First-principles data

According to r²SCAN, a (011) slab of HfZn₃ intermetallic (Imma, orthorhombic) has a WF of 4.00 eV.
According to r²SCAN, the manganese monoboride(130) surface (Cmcm, orthorhombic) has a WF of 4.44 eV.
At the r²SCAN level, a (101) slab of MnFe₈ intermetallic (I4/mmm, tetragonal) shows a WF of 4.08 eV.
At the r²SCAN+rVV10 level, the TlAg₂IO₆(101̄4) surface (R3̄, rhombohedral) shows a WF of 6.43 eV.
According to r²SCAN, a (001) slab of Cr₅PdGa₆ intermetallic (Immm, orthorhombic) has a WF of 4.43 eV.
At the r²SCAN level, a (210) slab of Ti₂NbSn intermetallic (P4₂/mmc, tetragonal) shows a WF of 4.09 eV.
At the r²SCAN level, the (110) surface of MoFe3Al6Si2 (P4/mmm) shows a WF of 4.50 eV.
At the PBEsol level, a (0001) slab of AcCoNi₂ intermetallic (R3̄m, rhombohedral) shows a WF of 2.18 eV.